Calculated properties

compound & space group & case & functional & remark & formation energy [eV] \\
\hline
LiFeTi2O6 & R3 & neutral missing O atom (site 2 of 2), 40-atom supercell, referenced to the pure elements & r2SCAN+rVV10 & not the ground state; doubtful: it includes the strain energy of another functional's geometry & 4.39 \\
Pd4CuSn & C2/m & neutral missing Pd atom (next to 2 Cu, 7 Pd and 3 Sn), 36-atom supercell, referenced to the pure elements & DFT-r2SCAN & - & 1.02 \\
In3Al2P2As3 & Imm2 & neutral As vacancy (next to 2 Al and 2 In), 30-atom cell, from the pure elements & SevenNet-0 (machine-learned potential) & - & 2.11 \\
WMo3Se6Te2 & Pm & neutral missing Te atom (next to 2 Mo and 1 W), 24-atom supercell, referenced to the pure elements & rVV10 & - & 2.11 \\
SnGeTe2 & Cm & neutral Sn-on-Ge antisite (site 3 of 4), 48-atom supercell, referenced to the pure elements & DFT-r2SCAN & - & -0.46 \\
Mg6NiO8 & Fm-3m & neutral Mg self-interstitial, 30-atom supercell, referenced to the pure elements & DFT-r2SCAN & doubtful & -4.58 \\
MgAl2Se4 & I-4 & neutral Se interstitial, 56-atom cell, from the pure elements & DFT-HSE06 & doubtful: it includes the strain energy of another functional's geometry & 1.74 \\
Ti3Ni4Si4 & C2/m & neutral missing Ti atom (13-fold site), 33-atom supercell, referenced to the pure elements & r2SCAN+rVV10 & doubtful: it includes the strain energy of another functional's geometry & 3.85 \\